Calculated properties

PET-OMAD-S (machine-learned potential) predicts that Pd5Ag4Zn (space group P4/mmm) has a VRH shear modulus G of 38.74 GPa, an isotropic Young's modulus in the Voigt–Reuss–Hill (VRH) scheme of 106.8 GPa, a single-crystal elastic constant C11 of 200.1 GPa, a single-crystal elastic constant C12 of 90.79 GPa, a single-crystal elastic constant C13 of 142.3 GPa and a single-crystal elastic constant C33 of 164.4 GPa.

MACE-MPA-0 (machine-learned potential) predicts that rhombohedral Zr3NbC2N2 (space group R-3m, rhombohedral) has a VRH shear modulus G of 156.9 GPa, an isotropic Young's modulus in the Voigt–Reuss–Hill (VRH) scheme of 395.1 GPa, a single-crystal elastic constant C11 of 472.7 GPa, a single-crystal elastic constant C12 of 158.2 GPa, a single-crystal elastic constant C13 of 192.2 GPa and a single-crystal elastic constant C33 of 431.3 GPa.

GGA-PBEsol predicts that cubic NbRhCuIn (space group F-43m, cubic) has a VRH shear modulus G of 32.69 GPa, an isotropic Young's modulus in the Voigt–Reuss–Hill (VRH) scheme of 92.63 GPa, a single-crystal elastic constant C11 of 193.1 GPa, a single-crystal elastic constant C12 of 181.8 GPa, a single-crystal elastic constant C44 of 83.82 GPa and a Poisson's ratio νH in the Hill approximation of 0.417.

PET-OMat-S (machine-learned potential) predicts that orthorhombic Zr2Ru3NiGe3 (space group Amm2, orthorhombic) has a VRH shear modulus G of 61.40 GPa, an isotropic Young's modulus in the Voigt–Reuss–Hill (VRH) scheme of 165.1 GPa, an ω_max(Γ) of the simulation cell of 280.2 cm⁻¹, a Poisson's ratio νH in the Hill approximation of 0.344, a longitudinal sound velocity vl (polycrystalline) of 5.389 km s⁻¹ and a transverse elastic wave velocity in the polycrystal of 2.627 km s⁻¹.

r2SCAN meta-GGA gives CuSi2P3 (space group Cm) a VRH shear modulus G of 63.50 GPa, an isotropic Young's modulus in the Voigt–Reuss–Hill (VRH) scheme of 158.7 GPa, a Poisson's ratio νH in the Hill approximation of 0.249, a longitudinal sound velocity vl (polycrystalline) of 7.596 km s⁻¹, a transverse elastic wave velocity in the polycrystal of 4.389 km s⁻¹ and a θD from elastic constants of 555.0 K.

MACE-MPA-0 (machine-learned potential) predicts that monoclinic Sc2AgGa2 (space group C2/m, monoclinic) has a VRH shear modulus G of 35.05 GPa, an isotropic Young's modulus in the Voigt–Reuss–Hill (VRH) scheme of 91.06 GPa, a Poisson's ratio νH in the Hill approximation of 0.299, a longitudinal sound velocity vl (polycrystalline) of 4.625 km s⁻¹, a transverse elastic wave velocity in the polycrystal of 2.477 km s⁻¹ and a θD from elastic constants of 305.4 K.

MACE-MPA-0 (machine-learned potential) gives La4Cd2Zn2SbP3O4 (space group Fmm2) a VRH shear modulus G of 31.85 GPa, an isotropic Young's modulus in the Voigt–Reuss–Hill (VRH) scheme of 82.91 GPa, an ω_max(Γ) of the simulation cell of 479.6 cm⁻¹, a La2CdZnSb2O2–La2CdZnP2O2 mixing energy (P-4m2 endmembers as reference) of 11.73 meV/atom, a Poisson's ratio νH in the Hill approximation of 0.301 and a longitudinal sound velocity vl (polycrystalline) of 4.249 km s⁻¹.

SevenNet-0 (machine-learned potential) predicts that orthorhombic Ag2SiTe3 (space group Cmc21, orthorhombic) has a VRH shear modulus G of 7.96 GPa, an isotropic Young's modulus in the Voigt–Reuss–Hill (VRH) scheme of 22.29 GPa, a Poisson's ratio νH in the Hill approximation of 0.400, a longitudinal sound velocity vl (polycrystalline) of 2.935 km s⁻¹, a transverse elastic wave velocity in the polycrystal of 1.199 km s⁻¹ and a θD from elastic constants of 128.2 K.

PET-OMat-S+D3(BJ) (machine-learned potential) gives monoclinic MgZn3Si4N8 (space group C2, monoclinic) a VRH shear modulus G of 113.3 GPa, an isotropic Young's modulus in the Voigt–Reuss–Hill (VRH) scheme of 284.7 GPa, an ω_max(Γ) of the simulation cell of 917.5 cm⁻¹, a ZnSiN2–MgSiN2 mixing energy (I-42d endmembers as reference) of -1.902 meV/atom, a Poisson's ratio νH in the Hill approximation of 0.256 and a longitudinal sound velocity vl (polycrystalline) of 8.801 km s⁻¹.

PET-MAD-S 1.6 (machine-learned potential) gives triclinic Pt10SeS7 (space group P1, triclinic) a VRH shear modulus G of 62.57 GPa, an isotropic Young's modulus in the Voigt–Reuss–Hill (VRH) scheme of 164.7 GPa, an ω_max(Γ) of the simulation cell of 374.1 cm⁻¹, a Pt5Se4–Pt5S4 mixing energy (P21/c endmembers as reference) of 2.817 meV/atom, a Poisson's ratio νH in the Hill approximation of 0.316 and a longitudinal sound velocity vl (polycrystalline) of 4.378 km s⁻¹.

PET-MAD-S 1.6 (machine-learned potential) predicts that orthorhombic Ti3V2Al (space group Cmmm, orthorhombic) (remark: doubtful: it relaxed to a cell whose proportions differ from the given one's by over 8%) has a VRH shear modulus G of 39.09 GPa, an isotropic Young's modulus in the Voigt–Reuss–Hill (VRH) scheme of 105.6 GPa, an ω_max(Γ) of the simulation cell of 342.4 cm⁻¹, a V5Al–Ti5Al mixing energy (Cmmm endmembers as reference) of 60.22 meV/atom, a Poisson's ratio νH in the Hill approximation of 0.351 and a longitudinal sound velocity vl (polycrystalline) of 5.930 km s⁻¹.

SevenNet-l3i5+D3(BJ) (machine-learned potential) gives Ca2H3F (space group Pmc21) a VRH shear modulus G of 26.51 GPa, an isotropic Young's modulus in the Voigt–Reuss–Hill (VRH) scheme of 68.61 GPa, an ω_max(Γ) of the simulation cell of 1138 cm⁻¹, a CaF2–CaH2 mixing energy (Pnma endmembers as reference) of 49.12 meV/atom, a Poisson's ratio νH in the Hill approximation of 0.294 and a longitudinal sound velocity vl (polycrystalline) of 6.204 km s⁻¹.

GGA-PBEsol predicts that CaSn3Se4 (space group Pm-3m) has a VRH shear modulus G of 29.50 GPa, an isotropic Young's modulus in the Voigt–Reuss–Hill (VRH) scheme of 75.08 GPa, a Poisson's ratio νH in the Hill approximation of 0.273, a longitudinal sound velocity vl (polycrystalline) of 4.092 km s⁻¹, a transverse elastic wave velocity in the polycrystal of 2.288 km s⁻¹ and a θD from elastic constants of 255.2 K.

GGA-PBEsol gives InGaAs2 (space group Cmmm) a VRH shear modulus G of 21.81 GPa, an isotropic Young's modulus in the Voigt–Reuss–Hill (VRH) scheme of 57.68 GPa, a Poisson's ratio νH in the Hill approximation of 0.322, a hardness (Vickers, empirical estimate) of 3.294 GPa, a longitudinal sound velocity vl (polycrystalline) of 4.002 km s⁻¹ and a transverse elastic wave velocity in the polycrystal of 2.049 km s⁻¹.

PET-OMat-S (machine-learned potential) predicts that U3FePt2Ga3 (space group P-6) has a VRH shear modulus G of 53.45 GPa, an isotropic Young's modulus in the Voigt–Reuss–Hill (VRH) scheme of 140.1 GPa, an ω_max(Γ) of the simulation cell of 215.8 cm⁻¹, an UPtGa–UFeGa mixing energy (P-62m endmembers as reference) of -26.12 meV/atom, a Poisson's ratio νH in the Hill approximation of 0.311 and a longitudinal sound velocity vl (polycrystalline) of 3.769 km s⁻¹.

MACE-MPA-0 (machine-learned potential) predicts that Ag4SiSe4 (space group Cm) has a VRH shear modulus G of 11.44 GPa, an isotropic Young's modulus in the Voigt–Reuss–Hill (VRH) scheme of 31.14 GPa, a Poisson's ratio νH in the Hill approximation of 0.361, a longitudinal sound velocity vl (polycrystalline) of 2.933 km s⁻¹, a transverse elastic wave velocity in the polycrystal of 1.367 km s⁻¹ and a θD from elastic constants of 160.3 K.

PET-OMAD-S (machine-learned potential) predicts that orthorhombic SrGaSb (space group Pnma, orthorhombic) has a VRH shear modulus G of 20.35 GPa, an isotropic Young's modulus in the Voigt–Reuss–Hill (VRH) scheme of 51.78 GPa, a Poisson's ratio νH in the Hill approximation of 0.272, a longitudinal sound velocity vl (polycrystalline) of 3.519 km s⁻¹, a transverse elastic wave velocity in the polycrystal of 1.968 km s⁻¹ and a θD from elastic constants of 211.3 K.

SevenNet-0 (machine-learned potential) predicts that monoclinic Co3Si3Ge (space group Cm, monoclinic) has a VRH shear modulus G of 45.08 GPa, an isotropic Young's modulus in the Voigt–Reuss–Hill (VRH) scheme of 123.3 GPa, an ω_max(Γ) of the simulation cell of 371.8 cm⁻¹, a Poisson's ratio νH in the Hill approximation of 0.367, a longitudinal sound velocity vl (polycrystalline) of 5.950 km s⁻¹ and a transverse elastic wave velocity in the polycrystal of 2.725 km s⁻¹.

MACE-MPA-0 (machine-learned potential) gives monoclinic La2Yb2Se5S (space group Cm, monoclinic) (remark: doubtful: it relaxed to a cell whose proportions differ from the given one's by over 8%) a VRH shear modulus G of 16.27 GPa, an isotropic Young's modulus in the Voigt–Reuss–Hill (VRH) scheme of 43.64 GPa, an ω_max(Γ) of the simulation cell of 233.0 cm⁻¹, a Poisson's ratio νH in the Hill approximation of 0.341, a longitudinal sound velocity vl (polycrystalline) of 3.317 km s⁻¹ and a transverse elastic wave velocity in the polycrystal of 1.628 km s⁻¹.

MACE-MPA-0 (machine-learned potential) gives La2Cu2Ga (space group Immm) (remark: doubtful: it relaxed to a cell whose proportions differ from the given one's by over 8%) a VRH shear modulus G of 16.35 GPa, an isotropic Young's modulus in the Voigt–Reuss–Hill (VRH) scheme of 44.35 GPa, a Poisson's ratio νH in the Hill approximation of 0.356, a longitudinal sound velocity vl (polycrystalline) of 3.221 km s⁻¹, a transverse elastic wave velocity in the polycrystal of 1.522 km s⁻¹ and a θD from elastic constants of 181.0 K.

PET-OMat-S (machine-learned potential) predicts that orthorhombic VFe2SnPb2 (space group Amm2, orthorhombic) has a VRH shear modulus G of 53.19 GPa, an isotropic Young's modulus in the Voigt–Reuss–Hill (VRH) scheme of 126.7 GPa, an ω_max(Γ) of the simulation cell of 271.0 cm⁻¹, a VFe2Sn3–VFe2Pb3 mixing energy (Cmmm endmembers as reference) of -3.080 meV/atom, a Poisson's ratio νH in the Hill approximation of 0.191 and a longitudinal sound velocity vl (polycrystalline) of 3.785 km s⁻¹.

EAM (force field) gives Fe3CoNi (space group P4mm) a VRH shear modulus G of 42.15 GPa, an isotropic Young's modulus in the Voigt–Reuss–Hill (VRH) scheme of 114.4 GPa, a single-crystal elastic constant C11 of 239.3 GPa, a single-crystal elastic constant C12 of 36.84 GPa, a single-crystal elastic constant C13 of 124.2 GPa and a single-crystal elastic constant C33 of 152.5 GPa.

EAM (force field) predicts that tetragonal Fe3Pt2Ni7 (space group P-4m2, tetragonal) has a VRH shear modulus G of 61.13 GPa, an isotropic Young's modulus in the Voigt–Reuss–Hill (VRH) scheme of 164.7 GPa, a single-crystal elastic constant C11 of 218.5 GPa, a single-crystal elastic constant C12 of 158.9 GPa, a single-crystal elastic constant C13 of 161.4 GPa and a single-crystal elastic constant C33 of 211.3 GPa.

GGA-PBEsol predicts that HAlTeO5 (space group C2/c) has a VRH shear modulus G of 39.24 GPa, an isotropic Young's modulus in the Voigt–Reuss–Hill (VRH) scheme of 97.88 GPa, a Poisson's ratio νH in the Hill approximation of 0.247, a longitudinal sound velocity vl (polycrystalline) of 5.260 km s⁻¹, a transverse elastic wave velocity in the polycrystal of 3.047 km s⁻¹ and a θD from elastic constants of 445.1 K.

HSE06 hybrid DFT predicts that Ag2AlGaSTe3 (space group P1) has a VRH shear modulus G of 18.60 GPa, an isotropic Young's modulus in the Voigt–Reuss–Hill (VRH) scheme of 49.37 GPa, an Ag2Ga2STe3–Ag2Al2STe3 mixing energy (C2 endmembers as reference) of 0.547 meV/atom, a Poisson's ratio νH in the Hill approximation of 0.327, a longitudinal sound velocity vl (polycrystalline) of 3.678 km s⁻¹ and a transverse elastic wave velocity in the polycrystal of 1.865 km s⁻¹.

PET-OMat-S (machine-learned potential) gives Hf2Ni2AlSb (space group I-42d) a VRH shear modulus G of 79.36 GPa, an isotropic Young's modulus in the Voigt–Reuss–Hill (VRH) scheme of 196.9 GPa, a single-crystal elastic constant C11 of 250.6 GPa, a single-crystal elastic constant C12 of 67.19 GPa, a single-crystal elastic constant C13 of 64.63 GPa and a single-crystal elastic constant C33 of 245.3 GPa.

GGA-PBEsol predicts that monoclinic Zn7S5Te2 (space group Cm, monoclinic) has a VRH shear modulus G of 30.78 GPa, an isotropic Young's modulus in the Voigt–Reuss–Hill (VRH) scheme of 80.16 GPa and a Poisson's ratio νH in the Hill approximation of 0.302.

MACE-MPA-0 (machine-learned potential) predicts that monoclinic Pd7Au3 (space group C2/m, monoclinic) has a VRH shear modulus G of 44.32 GPa, an isotropic Young's modulus in the Voigt–Reuss–Hill (VRH) scheme of 120.6 GPa, a Poisson's ratio νH in the Hill approximation of 0.360, a longitudinal sound velocity vl (polycrystalline) of 3.854 km s⁻¹, a transverse elastic wave velocity in the polycrystal of 1.801 km s⁻¹ and a θD from elastic constants of 238.4 K.

PET-OMAD-S (machine-learned potential) predicts that monoclinic Sc2Zr3TiNb2C8 (space group C2/m, monoclinic) has a VRH shear modulus G of 154.7 GPa, an isotropic Young's modulus in the Voigt–Reuss–Hill (VRH) scheme of 376.9 GPa, an ω_max(Γ) of the simulation cell of 683.9 cm⁻¹, a ScZr2NbC4–ScTi2NbC4 mixing energy (Imma endmembers as reference) of 14.73 meV/atom, a Poisson's ratio νH in the Hill approximation of 0.218 and a longitudinal sound velocity vl (polycrystalline) of 8.365 km s⁻¹.

r2SCAN meta-GGA predicts that monoclinic Sr2Cu2BiSb (space group C2/m, monoclinic) has a VRH shear modulus G of 34.62 GPa, an isotropic Young's modulus in the Voigt–Reuss–Hill (VRH) scheme of 84.35 GPa, a SrCuBi–SrCuSb mixing energy (P63/mmc endmembers as reference) of 0.947 meV/atom, a Poisson's ratio νH in the Hill approximation of 0.218, a longitudinal sound velocity vl (polycrystalline) of 3.839 km s⁻¹ and a transverse elastic wave velocity in the polycrystal of 2.304 km s⁻¹.

PET-MAD-S 1.6 (machine-learned potential) gives orthorhombic AlIn3SbTe3 (space group Immm, orthorhombic) a VRH shear modulus G of 25.16 GPa, an isotropic Young's modulus in the Voigt–Reuss–Hill (VRH) scheme of 64.01 GPa, an ω_max(Γ) of the simulation cell of 208.4 cm⁻¹, a Poisson's ratio νH in the Hill approximation of 0.272, a longitudinal sound velocity vl (polycrystalline) of 3.531 km s⁻¹ and a transverse elastic wave velocity in the polycrystal of 1.976 km s⁻¹.

EAM (force field) predicts that tetragonal MoNi8 (space group I4/mmm, tetragonal) has a VRH shear modulus G of 69.33 GPa, an isotropic Young's modulus in the Voigt–Reuss–Hill (VRH) scheme of 183.2 GPa, a single-crystal elastic constant C11 of 298.9 GPa, a single-crystal elastic constant C12 of 64.22 GPa, a single-crystal elastic constant C13 of 152.7 GPa and a single-crystal elastic constant C33 of 198.3 GPa.